Computed values

According to HISS, N in an interstitial position in monoclinic hafnium oxide (net spin moment: 0 μB for charge +1, 1 μB for charge 0, metastable defect configuration for charge 0) (remark: depends on the cell's size; the host also self-traps holes; such values missed their lab check) has a vertical emission energy for radiative hole capture at charge state 0 of 5.23 eV.

At the r2SCAN level, a pair made of a B atom occupying a Ga lattice site and a vacancy on the Ga sublattice in wurtzite gallium nitride (net magnetization 2 μB (q = +1), 3 μB (q = 0)) (remark: the same atoms are lower as another defect; may be a broken-symmetry spin state; the spin is unsure; such energies were too low in their lab check) shows a vertical emission energy for radiative capture of an electron by the defect in charge state +1 of 1.94 eV and an optical ionization energy (vertical) for hole detrapping from charge +1 of 0.43 eV.

According to HSE06, Mo on a lattice site in cubic diamond (carbon) (net magnetization 0 μB (q = +2), 1 μB (q = +1)) (remark: such energies were too low in their lab check) has a vertical emission energy for radiative capture of an electron by the defect in charge state +2 of 4.56 eV and an optical ionization energy (vertical) for hole detrapping from charge +2 of 0.74 eV.

According to r2SCAN, the Al–vacancy pair in diamond cubic silicon (net magnetization 1 μB (q = 0), 2 μB (q = -1)) (remark: the spin is unsure; such energies were too low in their lab check) has a vertical emission energy for radiative capture of an electron by the defect in charge state 0 of 0.45 eV, a vertical optical transition energy for electron ionization at q = -1 of 0.49 eV, a vertical emission energy for radiative hole capture at charge state -1 of 0.28 eV and an optical ionization energy (vertical) for hole detrapping from charge 0 of 0.32 eV.